First-principles data

Si-terminated W5Si3(110) with a Rh(111) overlayer
functional: r2SCAN+rVV10
film–substrate separation: 1.55 Å

baddeleyite-type ZrO2(001) with a Pt(001) overlayer
functional: r2SCAN+rVV10
film–substrate separation: 1.51 Å

KMgF3(110) with a Pd(111) overlayer
functional: r2SCAN+rVV10
film–substrate separation: 2.19 Å

ZnO(11−20) with a Pb(111) overlayer
functional: r2SCAN+rVV10
film–substrate separation: 2.50 Å

quartz-type GeO2(0001) with a Ni(001) overlayer
functional: r2SCAN+rVV10
film–substrate separation: 1.60 Å

Li2O(110) with an Ag(111) overlayer
functional: r2SCAN+rVV10
film–substrate separation: 2.42 Å

Na2O(110) with a Tl(0001) overlayer
functional: r2SCAN+rVV10
film–substrate separation: 2.68 Å

rock salt-type TaN(110) with a Ga(010) overlayer
functional: r2SCAN+rVV10
film–substrate separation: 2.10 Å

Si2N2O(110) with a TiN(001) overlayer
functional: r2SCAN+rVV10
film–substrate separation: 2.18 Å

YTaO4(010) with a Ni(111) overlayer
functional: r2SCAN+rVV10
film–substrate separation: 2.03 Å

Pb-terminated PbTiO3(100) with a Re(0001) overlayer
functional: r2SCAN+rVV10
film–substrate separation: 2.43 Å